First-principles data

ordered Ga₀.₄Al₀.₆As (space group R3m), (112̄0) facet, 8.1 Å film | rSCAN (remark: doubtful: it includes the strain energy of another functional's geometry) | surface energy 0.78 J m⁻²
pyrite palladium diselenide, (010) facet, 12.5 Å film | PBE (remark: doubtful: it includes the strain energy of another functional's geometry) | surface energy 0.01 J m⁻²